Computed values

transition-state theory on HSE06-D3(BJ)//r²SCAN+rVV10 predicts that the reaction PH3 → PH2* + H* (with the H going to the surface's O, opening one of the surface's Si-O bonds) on dried a-SiO₂ with strained, exposed Si sites and 1.4 free OH/nm² (A = 1.45 nm², P = 10 Pa) (remark: r2SCAN+rVV10 missed its lab check on sticking probabilities; one patch of a glass that a learned potential made; the product can fall back, so it assumes a further step that takes 1 s; the slab has a lower form) has a log10 of the net rate per site in s⁻¹, ignoring competing reactions (150 °C) of -3.1, a log10 of the net rate per site in s⁻¹, ignoring competing reactions (250 °C) of -2.3, a log10 of the net rate per site in s⁻¹, ignoring competing reactions (350 °C) of -2.0 and a log10 of the net rate per site in s⁻¹, ignoring competing reactions (450 °C) of -3.0.